Relaxed structures from a DFT study of an adlayer of CHC on Al-terminated Ni2Al3(10-11)

They can include metastable forms and reference structures, such as a clean host or a free molecule. Learned potentials proposed many of the starting structures, and made any amorphous part.

A slab (Al60C26H13Ni30), relaxed in rev-vdW-DF2 with the first 50 atoms held:
129
Lattice="11.7163 0 0 -5.5533 10.3166 0 0 0 27.5" pbc="T T F"
Al 5.361 1.13 6
Al 1.908 3.193 6
Al -1.546 5.256 6
Al 6.716 7.32 6
Al 3.262 9.383 6
Al 2.685 0.572 6.108
Al 8.154 1.882 6.054
Al -0.769 2.635 6.108
Al 4.7 3.946 6.054
Al 7.493 4.698 6.108
Al 1.246 6.009 6.054
Al 4.039 6.762 6.108
Al -2.208 8.072 6.054
Al 0.585 8.825 6.108
Al 6.055 10.136 6.054
Ni 9.837 0.777 7.418
Ni 6.383 2.841 7.418
Ni 2.929 4.904 7.418
Ni -0.524 6.967 7.418
Ni -3.978 9.031 7.418
Ni 7.162 0.221 7.528
Ni 3.708 2.284 7.528
Ni 0.254 4.348 7.528
Ni -3.2 6.411 7.528
Ni 5.063 8.474 7.528
Al 2.598 0.427 8.839
Al -0.856 2.49 8.839
Al 7.407 4.553 8.839
Al 3.953 6.617 8.839
Al 0.499 8.68 8.839
Al 5.391 1.179 8.892
Al 8.184 1.932 8.946
Al 1.937 3.243 8.892
Al 4.73 3.995 8.946
Al -1.517 5.306 8.892
Al 1.276 6.059 8.946
Al 6.746 7.369 8.892
Al -2.178 8.122 8.946
Al 3.292 9.433 8.892
Al 6.085 10.185 8.946
Ni 7.074 0.074 10.257
Ni 3.62 2.138 10.257
Ni 0.166 4.201 10.257
Ni -3.287 6.264 10.257
Ni 4.975 8.328 10.257
Ni 0.945 1.582 10.366
Ni 9.207 3.645 10.366
Ni 5.753 5.708 10.366
Ni 2.299 7.771 10.366
Ni -1.155 9.835 10.366
Al 2.572 0.404 11.653
Al 5.435 1.261 11.7
Al 8.121 1.792 11.659
Al -0.841 2.535 11.701
Al 4.607 3.848 11.672
Al 7.458 4.585 11.732
Al 1.165 5.903 11.668
Al 3.921 6.61 11.716
Al 6.818 7.443 11.713
Al -2.239 7.957 11.727
Al 3.339 9.491 11.713
Al 5.989 10.024 11.699
Al 1.948 3.282 11.823
Al -1.498 5.346 11.817
Al 0.533 8.781 11.76
Ni 0.867 1.438 12.99
Ni 5.632 5.582 12.995
Ni -1.283 9.816 13.036
Ni 9.846 0.881 13.124
Ni 6.503 2.885 13.125
Ni -0.441 7.104 13.106
Ni 2.169 7.575 13.144
Ni 9.181 3.494 13.235
Ni 2.857 4.939 13.284
Ni -3.851 9.074 13.312
Al 5.481 1.034 14.396
Al 6.687 7.376 14.357
Al 3.042 9.553 14.352
Al 2.729 0.626 14.503
Al 4.647 3.945 14.486
Al 5.995 10.041 14.523
Al -0.77 2.357 14.64
Al 1.008 5.901 14.659
Al 3.945 6.599 14.65
Al 7.592 4.41 14.788
C -1.033 6.759 14.836
Al 8.284 1.816 14.889
C 1.248 1.979 14.93
C 6.073 5.564 14.947
Al -0.335 8.727 14.937
Al -1.629 4.892 14.965
C 2.155 7.824 15.034
C 6.469 2.776 15.125
C 5.142 8.205 15.27
C 7.229 0.207 15.385
Al 2.159 3.647 15.447
C 0.622 1.03 15.805
C 5.245 2.54 15.776
C 4.421 9.155 15.841
C 5.067 5.56 15.91
C -1.54 7.453 15.948
Al -3.161 8.667 15.906
C 0.135 4.448 15.956
C 1.779 7.142 16.095
C 0.603 10.103 16.076
C 9.909 2.119 16.355
C 3.143 0.274 16.453
C 8.733 4.945 16.507
H 4.575 9.79 16.726
H 0.684 1.14 16.898
H 5.053 2.48 16.854
H -1.512 6.973 16.945
H 5.761 0.182 17.025
H 5.243 5.389 16.981
C 9.105 1.782 17.229
C 0.028 4.272 17.191
H 1.821 7.277 17.177
C 2.777 3.809 17.311
C -4.288 8.282 17.46
C 8.162 5.079 17.584
C 3.301 0.329 17.672
H 8.407 1.533 18.007
H -0.072 4.038 18.233
C 6.716 8.127 18.442
C 3.122 3.931 18.479
H 7.636 5.244 18.505
H 3.389 0.354 18.741
H 6.076 7.992 19.291
H 3.428 4.04 19.501

A slab (Al60C26H13Ni30), relaxed in rev-vdW-DF2 with the first 50 atoms held:
129
Lattice="11.7163 0 0 -5.5533 10.3166 0 0 0 27.5" pbc="T T F"
Al 5.361 1.13 6
Al 1.908 3.193 6
Al -1.546 5.256 6
Al 6.716 7.32 6
Al 3.262 9.383 6
Al 2.685 0.572 6.108
Al 8.154 1.882 6.054
Al -0.769 2.635 6.108
Al 4.7 3.946 6.054
Al 7.493 4.698 6.108
Al 1.246 6.009 6.054
Al 4.039 6.762 6.108
Al -2.208 8.072 6.054
Al 0.585 8.825 6.108
Al 6.055 10.136 6.054
Ni 9.837 0.777 7.418
Ni 6.383 2.841 7.418
Ni 2.929 4.904 7.418
Ni -0.524 6.967 7.418
Ni -3.978 9.031 7.418
Ni 7.162 0.221 7.528
Ni 3.708 2.284 7.528
Ni 0.254 4.348 7.528
Ni -3.2 6.411 7.528
Ni 5.063 8.474 7.528
Al 2.598 0.427 8.839
Al -0.856 2.49 8.839
Al 7.407 4.553 8.839
Al 3.953 6.617 8.839
Al 0.499 8.68 8.839
Al 5.391 1.179 8.892
Al 8.184 1.932 8.946
Al 1.937 3.243 8.892
Al 4.73 3.995 8.946
Al -1.517 5.306 8.892
Al 1.276 6.059 8.946
Al 6.746 7.369 8.892
Al -2.178 8.122 8.946
Al 3.292 9.433 8.892
Al 6.085 10.185 8.946
Ni 7.074 0.074 10.257
Ni 3.62 2.138 10.257
Ni 0.166 4.201 10.257
Ni -3.287 6.264 10.257
Ni 4.975 8.328 10.257
Ni 0.945 1.582 10.366
Ni 9.207 3.645 10.366
Ni 5.753 5.708 10.366
Ni 2.299 7.771 10.366
Ni -1.155 9.835 10.366
Al 8.09 1.818 11.633
Al 2.587 0.385 11.666
Al 5.417 1.238 11.746
Al -0.859 2.529 11.734
Al 4.653 3.847 11.67
Al 7.47 4.584 11.746
Al -1.477 5.369 11.704
Al 1.185 5.899 11.671
Al 3.967 6.627 11.707
Al -2.294 7.995 11.702
Al 3.314 9.523 11.676
Al 1.966 3.29 11.83
Al 6.805 7.455 11.788
Al 0.505 8.732 11.758
Al 5.956 10.035 11.754
Ni 0.869 1.442 12.977
Ni 5.695 5.6 12.978
Ni 2.231 7.615 13.038
Ni 6.531 2.868 13.146
Ni 9.729 0.905 13.227
Ni 9.112 3.434 13.226
Ni 2.987 4.985 13.216
Ni -0.575 7.112 13.198
Ni -1.227 9.72 13.165
Ni -3.894 9.12 13.308
Al -1.563 5.154 14.338
Al 3.336 9.299 14.292
Al 2.751 0.725 14.461
Al 5.463 1 14.492
Al 4.729 3.976 14.474
Al 1.19 6.018 14.469
Al -0.747 2.509 14.608
Al 6.603 7.526 14.657
Al 5.93 10.103 14.729
C 1.319 2.015 14.847
Al 3.935 6.619 14.755
C 6.237 5.547 14.884
C -1.296 6.956 14.983
Al 0.263 8.635 15
Al 8.306 1.575 15.138
C 6.555 2.65 15.073
C 2.053 7.747 15.179
Al 2.191 3.707 15.269
Al 7.776 4.356 15.258
C 4.882 8.448 15.253
Al -2.803 8.682 15.447
C 0.239 4.611 15.46
C 0.467 1.327 15.792
C 5.315 2.607 15.781
C 5.202 5.487 15.841
C 6.56 0.018 15.954
C -0.682 3.945 16.118
C -1.107 7.733 16.106
C 2.83 7.787 16.446
C 3.063 0.118 16.474
C 4.163 8.161 16.511
C -4.112 7.808 16.664
C 9.181 1.385 16.888
H 0.557 1.504 16.873
H 5.183 2.503 16.866
H 5.377 5.315 16.913
H -1.283 4.018 17.031
H -1.333 7.359 17.119
C 2.623 3.992 17.159
C 8.097 4.405 17.19
C 1.224 10.282 17.172
H 2.325 7.437 17.354
H 4.679 8.153 17.48
C 3.263 0.604 17.583
C 7.106 7.426 17.718
C 9.738 1.094 17.939
H 1.478 10.238 18.213
C 2.839 4.215 18.343
C 8.236 4.398 18.404
H 3.418 1.075 18.535
H 6.684 7.039 18.625
H 10.25 0.866 18.853
H 3.029 4.412 19.379
H 8.374 4.37 19.467
